Simulation summary

We ran hybrid DFT (HSE06) on a Si dangling bond (backed by two Si and one O) near the interface of HfSiO4 on Si(001) (0.6 Å into the Si from interface 2, the lower (001) face of Si against HfSiO4, total charge 0, reaction: Si• + HF → Si-F + H) (remark: one path at one site in one model; the released atom ends up bonded, not free; an end point may not be fully relaxed; more than one step, with one saddle converged; the path dips below its start; not checked against measurements) and found that its forward energy barrier is 1.18 eV.

When V_O defect in the interface region of a-SiO₂ on a-InGaZnO₄, interface model 2 (6.4 Å into the amorphous InGaZnO4 from interface 2, total charge +2, reaction: H in the O vacancy + H on a nearby anion → the vacancy + H2) is calculated with hybrid DFT (HSE06) (remark: one path at one site in one model; not checked against measurements), the forward energy barrier is 1.35 eV, the reverse reaction barrier is 0.43 eV and the ΔE = E_final − E_initial is 0.91 eV.

We ran hybrid DFT (HSE06) on an O vacancy near the interface of amorphous La2O3 on amorphous SiO2 (0.5 Å into the amorphous La2O3 from interface 1, total charge 0, reaction: the O vacancy + H2 → 2 H on its cations) (remark: one path at one site in one model; not checked against measurements) and found that its forward energy barrier is 0.18 eV, its reverse reaction barrier is 1.03 eV and its ΔE = E_final − E_initial is -0.84 eV.

We ran DFT (r2SCAN) on a Si dangling bond (backed by three Si, a model of the Pb1 centre) near the interface of Si(001)/SiO₂ system (0.6 Å into the Si from interface 2, total charge 0, reaction: Si-H + HCl → Si-Cl + H2) (remark: one path at one site in one model; not checked against measurements) and found that its forward energy barrier is 1.02 eV, its reverse reaction barrier is 1.66 eV and its ΔE = E_final − E_initial is -0.64 eV.

We ran DFT (r2SCAN) on an O vacancy near the interface of orthorhombic HfO2(100) on amorphous SiO2 (0.7 Å into the orthorhombic HfO2 from interface 1, total charge 0, reaction: among the atoms of the O vacancy + H2, a step that breaks O-Si and forms Hf-O and Hf-H) (remark: one path at one site in one model; a more direct path may be much lower; the start was held apart, and is no minimum; a doubtful saddle; no saddle lies above both ends; not checked against measurements) and found that its forward energy barrier is 0.00 eV.

When an N dangling bond (backed by three Ga) near the interface of SiO2 on the polar faces of Al0.25Ga0.75N (1.0 Å into the Al0.25Ga0.75N from interface 2, the N face, (000-1), of Al0.25Ga0.75N against SiO2, total charge 0, reaction: N• + H2 → N-H + H) is calculated with LC-ωPBE (remark: one path at one site in one model; not checked against measurements), the forward energy barrier is 0.49 eV, the reverse reaction barrier is 1.17 eV and the ΔE = E_final − E_initial is -0.68 eV.

When V_N near the interfaces of Si₃N₄ on polar-terminated GaN (1.4 Å into the GaN from interface 1, the Ga face, (0001), of GaN against Si3N4, total charge +1, reaction: the N vacancy + H2 → 2 H on its cations) is calculated with HISS (remark: one path at one site in one model; the start is hardly a minimum; not checked against measurements), the forward energy barrier is 0.02 eV and the ΔE = E_final − E_initial is -2.18 eV.

When O vacancy near the amorphous HfO₂/amorphous In₃GaZn₂O₈ interface (6.4 Å into the amorphous In3GaZn2O8 from interface 1, total charge +1, reaction: H in the O vacancy → the vacancy + H on a nearby anion) is calculated with DFT (r2SCAN) (remark: one path at one site in one model; not checked against measurements), the forward energy barrier is 1.32 eV, the reverse reaction barrier is 0.54 eV and the ΔE = E_final − E_initial is 0.77 eV.

When near-interface regular oxygen atom, a-Al₂O₃ on a-InGaZn₄O₇ (1.0 Å into the amorphous InGaZn4O7 from interface 1, total charge +1, reaction: among the atoms of O-H, a step that breaks Zn-O and O-H and forms In-O and O-H) is calculated with hybrid DFT (HSE06) (remark: one path at one site in one model; a more direct path may be much lower; not checked against measurements), the forward energy barrier is 0.75 eV and the reverse reaction barrier is 0.06 eV.

We ran hybrid DFT (HSE06) on a Si dangling bond (backed by two Ge and one O) near the interface of HfO2/SiO2 on Si0.75Ge0.25(001) strained to Si (0.4 Å into the Si0.75Ge0.25 from interface 4, the lower (001) face of Si0.75Ge0.25 against SiO2, total charge 0, reaction: Si• + H2O → Si-OH + H) (remark: one path at one site in one model; the molecule starts bonded to another atom; the released atom ends up bonded, not free; more than one step, with one saddle converged; not checked against measurements) and found that its forward energy barrier is 1.82 eV.

We ran r2SCAN+rVV10 on a C dangling bond (backed by three C, a C on a Si site of the top layer) near the interface of SiO2 on the polar faces of 4H-SiC (model 4) (0.9 Å into the 4H-SiC from interface 1, the Si face, (0001), of 4H-SiC against SiO2, total charge 0, reaction: C• + H2 → C-H + H) (remark: one path at one site in one model; the same calculation in HSE06 missed its lab check) and found that its forward energy barrier is 0.55 eV, its reverse reaction barrier is 0.11 eV and its ΔE = E_final − E_initial is 0.44 eV.

We ran HISS on a regular O atom near the interface of amorphous HfO2 on amorphous In2O3 (1.7 Å into the amorphous HfO2 from interface 2, total charge +1, reaction: O-H → H on another O, sought towards the channel's middle) (remark: one path at one site in one model; not checked against measurements) and found that its forward energy barrier is 0.15 eV.